DFT-HSE06 predicts that Mg2Cd2SeS3 (C2) has a lowest optical phonon at the zone centre (negative if imaginary) of 65.72 cm⁻¹.

DFT-r2SCAN gives Zn4CdS4Se (I-4m2) a lowest optical phonon at the zone centre (negative if imaginary) of 51.13 cm⁻¹, a mean electronic relative permittivity of 5.658, a long-wavelength refractive index (mean over directions) of 2.379 and a birefringence (extraordinary less ordinary index) of 0.009.

DFT-PBEsol predicts that magnesium zinc mercury sulfide (MgZnHg2S4) (Cm) has a lowest optical phonon at the zone centre (negative if imaginary) of 24.96 cm⁻¹.

DFT-r2SCAN gives ordered Ga0.75Al0.25P (P-4m2) a lowest optical phonon at the zone centre (negative if imaginary) of 92.23 cm⁻¹, a mean lattice thermal conductivity at 300 K of 52.10 W/(m K), a lattice thermal conductivity across the c axis at 300 K of 55.49 W/(m K), a lattice thermal conductivity along the c axis at 300 K of 45.31 W/(m K) and a mean lattice thermal conductivity at 300 K with a single isotope of each element of 54.09 W/(m K).

PET-MAD-S 1.6 (machine-learned potential) predicts that the Sc-Ti-Mo compound ScTiMo4 (F-43m) has a lowest optical phonon at the zone centre (negative if imaginary) of 170.0 cm⁻¹.

AM05 gives the Cs-Sr-Mg-Bi compound Cs2SrMgBi2 (P-4m2) a lowest optical phonon at the zone centre (negative if imaginary) of 40.09 cm⁻¹.

MACE-MPA-0 (machine-learned potential) predicts that hafnium molybdenum indium nitride (HfMoInN) (P-3m1) has a lowest optical phonon at the zone centre (negative if imaginary) of 43.46 cm⁻¹.

MACE-MPA-0 (machine-learned potential) predicts that CaAg2 (Imma) (+1.5% biaxial strain in the (010) plane) has a lowest optical phonon at the zone centre (negative if imaginary) of 50.96 cm⁻¹.

PET-OMat-S (machine-learned potential) predicts that Ga4In2AuAgLa2 (C2) (-1.6% biaxial strain parallel to (001)) has a lowest optical phonon at the zone centre (negative if imaginary) of 37.62 cm⁻¹.

DFT-PBEsol predicts that ordered Ga0.25Al0.75N (Amm2) (-1.5% biaxial strain parallel to (001)) has a lowest optical phonon at the zone centre (negative if imaginary) of 162.5 cm⁻¹, a mean lattice thermal conductivity at 300 K of 133.4 W/(m K) and a mean lattice thermal conductivity at 300 K with a single isotope of each element of 139.7 W/(m K).

MACE-MPA-0 (machine-learned potential) predicts that Sc2SnSe (R-3m) has a lowest optical phonon at the zone centre (negative if imaginary) of 109.7 cm⁻¹.

DFT-PBEsol gives indium gallium aluminum nitride (InGaAl3N5) (R3m) (-1.5% biaxial strain parallel to (0001)) a lowest optical phonon at the zone centre (negative if imaginary) of 72.77 cm⁻¹, a mean lattice thermal conductivity at 300 K of 84.85 W/(m K), a lattice thermal conductivity across the c axis at 300 K of 111.7 W/(m K) and a mean lattice thermal conductivity at 300 K with a single isotope of each element of 87.43 W/(m K).

DFT-PBEsol predicts that the Ru-Sn compound RuSn2 (I4/mcm) (-1% biaxial strain parallel to (110)) has a lowest optical phonon at the zone centre (negative if imaginary) of 65.12 cm⁻¹.

DFT-HSE06 gives CaGeN (P4/nmm) (+3% strain along [001], no Poisson relaxation) a lowest optical phonon at the zone centre (negative if imaginary) of 127.3 cm⁻¹.

DFT-PBEsol gives the La-Au compound La3Au (P4/mmm) a lowest optical phonon at the zone centre (negative if imaginary) of 41.85 cm⁻¹.

DFT-r2SCAN gives SiC (P3m1) (+3% uniaxial strain along [11-20], other dimensions held) a lowest optical phonon at the zone centre (negative if imaginary) of 169.9 cm⁻¹.